First-principles data

formula  symmetry  case  method  surface formation energy [J/m²]
Cu9 Si4 Sr1  I4/mcm  (114) surface  r2SCAN  1.45
C1 La3 Sb1  Cmmm  (041) surface  r2SCAN  0.69